Computed values

RPBE ΔSCF on r2SCAN+rVV10 geometries run on clean (0001) surface of ruthenium, Se atom (bonded to 3 Ru of the surface) of reacted H2Se (split into Se (on Ru) and 2 × H (on Ru)), adsorbed at an areal density of 0.99/nm² (remark: not checked against measurements; other products may be lower) finished: core-level Se 3d5/2 binding-energy shift (relative to Se bonded to 2 H in gaseous H2Se, after adding the adsorbate-free surface's work function) = -3.58 eV